First-principles data

| crystal | symmetry | system | method | remark | resistivity ρ at 300 K [μΩ cm] | experiment |
|---|---|---|---|---|---|---|
| VTaCN | P-6m2 | - | r2SCAN meta-GGA | - | 22.8 | - |
| La3SnC | I4mm | - | DFT (PBEsol) | - | 119.2 | - |
| Mg6IrAg2 | P-3m1 | same cell size and shape as Mg6IrRh2 | DFT (PBEsol) | - | 6.6 | - |
| V2Ga | I4/mmm | same cell size and shape as V2Al | DFT (PBEsol) | - | 27.4 | - |
| TaNbGe | I4mm | - | r2SCAN meta-GGA | - | 24.0 | - |
| Sc3ZnO | Pm-3m | - | DFT (PBEsol) | - | 21.6 | - |
| Nb2TaMo | Fm-3m | - | r2SCAN meta-GGA | - | 11.3 | - |
| ZrZnGa | C2/m | - | DFT (PBEsol) | - | 27.0 | - |
| Cu5Sn | R32 | - | r2SCAN meta-GGA | - | 7.5 | Cu5Sn (phase not stated): resistivity 27.5 μΩ cm (298 K) |
| MgNiCuSn | F-43m | - | r2SCAN meta-GGA | - | 10.0 | - |
| ScHfSnN | P-3m1 | - | DFT (PBEsol) | - | 16.8 | - |
| Ru3Rh2Ag | P3m1 | - | r2SCAN meta-GGA | - | 17.4 | - |
| CaYSe2 | R-3m | - | r2SCAN meta-GGA | - | 28.3 | - |
| Al2ScSn | P4/mmm | - | r2SCAN meta-GGA | - | 12.8 | - |
| BaAgSi | P63/mmc | - | r2SCAN meta-GGA | - | 31.9 | - |
| BaLaAu2As2 | P-3m1 | same cell size and shape as BaLaNi2As2 | r2SCAN meta-GGA | - | 71.2 | - |
| AuBe | P213 | - | DFT (PBEsol) | - | 23.3 | - |
| ZnCuSi | F-43m | - | r2SCAN meta-GGA | - | 6.9 | - |
| VW3CN3 | P3m1 | - | DFT (PBEsol) | - | 37.8 | - |
| VNiAs | P-62m | - | DFT (PBEsol) | - | 73.7 | - |
| Ti6In2O | P4/mmm | - | DFT (PBEsol) | - | 99.9 | - |
| ZrNiCu4 | F-43m | same cell size and shape as ZrAuCu4 | r2SCAN meta-GGA | - | 30.4 | - |
| CaNi4GeP2 | P4/mmm | - | DFT (PBEsol) | - | 18.9 | - |
| ZnAl5 | P-1 | - | DFT (PBEsol) | doubtful: the cells may differ in a second way, such as a distortion that only some of them made, so their differences needn't come from the stated change | 3.7 | - |